[PBE] dhcp palladium, (0001) surface plane, 11.3 Å film: work function Φ = 5.25 eV [experiment: Pd (Fm-3m): work function = 5 eV (photoelectric)]
[LDA] 2H-molybdenum ditelluride (P63/mmc), two-dimensional (2D) nanosheet, 1 layer: hole eff. mass (directional harmonic avg.) = 0.668 m_e
[PBEsol+D3(BJ)] ordered Si0.5Ge0.5C (P-4m2), neutral C monovacancy (next to 4 Ge), 32-atom cell: theoretical largest gap near EF = 0.980 eV, theoretical HOMO-LUMO energy gap ΔEHL = 0.000 eV
[r2SCAN+rVV10] Mo4NbZrS12 (Cm): theoretical band gap = 0.00 eV
[r2SCAN] W4Mo3 (I4/mmm), (110) surface, 6.7 Å film: mean NN distance = 2.671 Å, film thickness measured between the outermost atomic centers = 4.367 Å, minimum interatomic distance = 2.655 Å
[PBEsol] In2GaP2Bi (P3m1), Ge-on-Bi substitution, 1 in 4: density of states N(E) averaged over approximately EF ± 0.4 eV = 0.109 states/eV per atom
[CHGNet 0.3.0 (machine-learned potential)] NiFeB2 (Amm2), (010) surface plane, 5.7 Å film: γ_surf = 1.57 J/m2
[PBE] Ni3Ag3Sn2 (P-4m2): unit-cell edge length a = 4.320 Å, c-axis lattice parameter = 6.837 Å
[PW91] BiPb (P4/mmm), (110) surface plane, 15.0 Å film: density of states N(E) averaged over approximately EF ± 0.2 eV = 0.651 states/eV per atom
[r2SCAN] VTiO4 (P-421m): density of states N(E) averaged over approximately EF ± 0.4 eV = 0.349 states/eV per atom, electron spin polarization in an energy window around EF = 99.56 %, maximum local spin moment = 1.022 Bohr magnetons
[PBEsol] ordered Ga0.5Al0.5P0.5Sb0.5 (P3m1), (11-20) surface plane, 8.2 Å film: theoretical direct band gap = 1.241 eV
[r2SCAN+D3(BJ)] Bi2O2BrCl (Imma), sheet, 1 layer: cleaving energy = 0.34 J/m2
[r2SCAN] SnCu2Ag (Pmn21): density of states N(E) averaged over approximately EF ± 0.2 eV = 0.271 states/eV per atom
[optB88-vdW] WZrN2 (P-6), Bi-on-Zr substitution (3-fold site), 16.7% Bi: density of states N(E) averaged over approximately EF ± 0.4 eV = 0.202 states/eV per atom
[HSE06@PBE] NbLi3S4 (P-43m), Se-on-S substitution, 1 in 16: theoretical largest gap near EF = 3.955 eV, theoretical HOMO-LUMO energy gap ΔEHL = 3.955 eV
[r2SCAN] CuAu-type BiNa, (110) surface plane, 14.4 Å film (remark: doubtful): density of states N(E) averaged over approximately EF ± 0.2 eV = 0.415 states/eV per atom
[PBE] RuNiGeSi (P21/m), (001) surface, 12.9 Å film: γ_surf = 1.46 J/m2
[PBE] In4GaAlAs5P (Cm): calculated density = 4.928 g/cm^3, mean NN distance = 2.561 Å, unit-cell edge length a = 18.52 Å, b = 4.238 Å, c-axis lattice parameter = 8.483 Å, conventional unit cell angle β = 103.2 degrees
[r2SCAN] NiAuCu2In2 (P3m1), (11-20) surface, 4.4 Å film (remark: doubtful: it includes the strain energy of another functional's geometry): γ_surf = 0.88 J/m2
[r2SCAN] ordered Sn0.6Si0.4 (Cm), neutral Sn monovacancy (site 1 of 6), 30-atom cell, Si-rich: defect formation energy = 3.08 eV
[PBEsol] SnWTe4 (Imma), (110) surface plane, 5.6 Å film: work function Φ = 4.79 eV
[MACE-MPA-0 (machine-learned potential)] HfTiCN (I-4m2), neutral N monovacancy (next to 4 Hf and 2 Ti), 32-atom cell, from the pure elements: defect formation energy = 3.95 eV
[r2SCAN] HfZrTi2O8 (C222) (remark: doubtful: it includes the strain energy of another functional's geometry): alloy formation enthalpy from the I-4m2 parent compounds HfTiO4 and ZrTiO4 = 0.754 meV atom⁻¹
[PET-OMAD-S+D3(BJ) (machine-learned potential)] arsenic triselenide (C2/m), two-dimensional (2D) nanosheet, 1 layer: cleaving energy = 0.81 J/m2